{"compound": "CH4 adsorbed on bare GaP(110)", "system": "coverage 0.80 per nm², intact", "method": "r2SCAN+rVV10", "remark": "this method missed its lab check", "adsorption energy (negative if bound) [eV]": -0.20}
{"compound": "Co1 Si1", "space_group": "P2₁3, cubic", "system": "S at an interstitial site (Sᵢ), at 1 bar S₂, assuming no compound formation", "method": "r2SCAN+rVV10 on rescaled r2SCAN geometries", "remark": "not checked against measurements; the small cell strains the interstitial, raising its energy", "log10 of the solubility in S atoms per host atom (100 °C)": -91.0, "log10 of the solubility in S atoms per host atom (400 °C)": -52.7, "log10 of the solubility in S atoms per host atom (800 °C)": -34.9}
{"compound": "the reactant complex of the gas-phase abstraction Ti(CH3)Cl3 + SiH3 → Ti(CH3)Cl2 + SiH3Cl", "system": "doublet", "method": "PBE0-D3(BJ)//ωB97X-D3(BJ)", "remark": "not checked against measurements", "enthalpy at 298 K relative to the separated reactants [kJ/mol]": -20.6}
{"compound": "gaseous Zr(OtBu)3", "system": "name: tris(tert-butoxo)zirconium", "method": "G0W0@ωB97X-D3(BJ)//ωB97X-D3(BJ)", "remark": "not checked against measurements", "binding energy of occupied level 13 (counted from the highest, with levels of like energy grouped) [eV]": 24.4, "binding energy of occupied level 14 (counted from the highest, with levels of like energy grouped) [eV]": 29.5, "binding energy of occupied level 15 (counted from the highest, with levels of like energy grouped) [eV]": 35.3, "binding energy of occupied level 16 (counted from the highest, with levels of like energy grouped) [eV]": 36.4}
{"compound": "the reaction HCOOH* → CHOH* + O* on Ru(10-15) precovered with 1.8 acac per nm²", "system": "1.69 nm² cell, acac: acetylacetonate", "method": "harmonic transition-state theory on r2SCAN+rVV10//rev-vdW-DF2", "remark": "the same calculation in rev-vdW-DF2 missed its lab check on clean surfaces' barriers; the barrier may be far too high, as the path may not begin at the reactant's lowest pose; the barrier may be too low, as DFT didn't follow the whole path", "log10 of the forward rate constant in s⁻¹ (200 °C)": 3.8, "log10 of the forward rate constant in s⁻¹ (300 °C)": 5.4, "log10 of the forward rate constant in s⁻¹ (400 °C)": 6.5, "log10 of the backward rate constant in s⁻¹ (300 °C, per site at unit coverages)": -1.7}
{"compound": "4H-SiC", "space_group": "P6₃mc, hexagonal", "system": "B replacing C paired with Cl replacing C (B_C–Cl_C), 4H polytype, charge +1, spin 1/2, on the hexagonal site of C and the quasi-cubic site of C, about Cs symmetry, nucleus: C with 4 Si at 1.83 to 1.91 Å, 1.83 Å from the atom with the most spin, mean of 2 alike", "method": "DD-PBE0 on HSE06 geometries", "isotropic ¹³C hyperfine coupling a [MHz]": 30.6, "axial ¹³C hyperfine coupling b (A∥ = a + 2b) [MHz]": 2.08, "net spin on the atom (in its Voronoi cell) [electrons]": 0.032}
{"compound": "polar orthorhombic HfO₂ (space group 29) with cation-site Be at 3.12% and compensating O vacancies on 1.56% of the O sublattice", "system": "on a (111) polar-phase template at 0% epitaxial strain, in its own energetically favored orientation, one Hf₃₁BeO₆₃ quasirandom configuration", "method": "r2SCAN+rVV10", "effective coordination number of Be": 3.0, "mean bond length of Be [Å]": 1.565, "effective coordination number of Hf": 6.7, "mean bond length of Hf [Å]": 2.126, "effective coordination number of O": 3.3, "mean bond length of O [Å]": 2.100}
{"compound": "MoSi₂ deposited by thermal ALD (MoF₅ pulse, then SiH₄ pulse) on Mo/Si-terminated tetragonal MoSi₂(110)", "system": "doses: 10 Pa for 2 s then 100 Pa for 10 s, with 5 s purges", "method": "a mean-field microkinetic model on r2SCAN+rVV10//rev-vdW-DF2 (worse than guessing on published processes)", "remark": "this model missed its lab check; growth from the precursor alone may be false; some by-products' volatility is assumed; no growth of MoSi2; that may be false, as this functional puts deposition too far uphill", "net Mo growth per cycle (100 °C) [atoms/nm²]": 0.00, "net Si growth per cycle (100 °C) [atoms/nm²]": 0.00}
{"compound": "monoclinic ZrO₂", "space_group": "P2₁/c, monoclinic", "system": "Fe replacing Zr (Fe_Zr), total magnetic moment 5 μB for q = +1 and 4 μB for q = 0", "method": "r²SCAN", "remark": "the spin is unsure; from an extrapolated curve; such values missed their lab check", "relaxation energy (charge +1, from the geometry of charge 0) [eV]": 0.83, "Huang Rhys factor (charge +1, from the geometry of charge 0)": 24}
{"compound": "solid C19H46N3SbSi3 (SMILES CC(C)(C)[N]1[Sb]2[N](C(C)(C)C)[Si](C)(C)C([Si]1(C)C)[Si](C)(C)[N]2C(C)(C)C)", "system": "molecular crystal, space group P21/c, Z = 4 in the primitive cell", "method": "PBE0-D4//rev-vdW-DF2", "remark": "the same calculation in rev-vdW-DF2 missed its lab check on differences between like compounds", "static sublimation energy (no vibrations) [kJ/mol]": 117.3, "sublimation enthalpy at 298 K (estimated as the static energy minus 2RT) [kJ/mol]": 112.4, "D4 dispersion part of the static sublimation energy [kJ/mol]": 138.1}
{"compound": "HO₂⁻ cleavage of the Si-O bond in Si(CH₃)₂(OH)-OSi(OH)₃, a cluster model of low-k organosilicate glass, in aqueous solution with the O-O bond of HO₂⁻ retained", "system": "explicit solvation by 3 further H2O, 1 mol dm⁻³ etchant, by an associative mechanism", "method": "LC-ωPBE-D3(BJ)/SMD//B3LYP-D4", "remark": "this method missed its lab check; the change with temperature is unreliable", "log10 of the Eyring rate per bond in s⁻¹ (80 °C, 1 mol/L of etchant)": 2.9}
{"compound": "HfSiO4", "space_group": "I41/amd", "system": "Re on Hf's site", "method": "DD-RSH-CAM", "zero phonon line (electron capture at charge +1) [eV]": 5.15, "relaxation energy (electron capture at charge +1) [eV]": 1.94, "mean phonon energy (electron capture at charge +1) [meV]": 71, "lower bound on the Huang Rhys factor (electron capture at charge +1)": 27.2, "classical barrier to nonradiative capture (electron capture at charge +1) [eV]": 1.34, "emission peak if radiative (electron capture at charge +1) [eV]": 3.22}